First-principles data

With DFT-LDA, we obtain for polar orthorhombic HfO₂ with Si substituting for 6.25% of the cations ((111) film at -1% biaxial strain, one quasi-random Hf30Si2O64 cell, single domain, axis 1 the long one and 3 along the polarization as counted from fluorite) (remark: not checked against measurements) a C11 of 376 GPa, a C22 of 413 GPa, a C33 of 411 GPa, a C23 of 156 GPa, a C13 of 135 GPa and a C12 of 162 GPa.

Calculations on polar Pca2₁ ZrO₂ containing Ca on 3.12% of cation sites together with compensating O-site vacancies on 1.56% of O sites ((111) film at +2% biaxial strain, one quasi-random Zr31CaO63 cell, single domain, axis 1 the long one and 3 along the polarization as counted from fluorite) with r²SCAN+rVV10 (remark: not checked against measurements) yield a C11 of 286 GPa, a C22 of 361 GPa, a C33 of 365 GPa, a C23 of 116 GPa, a C13 of 84 GPa and a C12 of 110 GPa.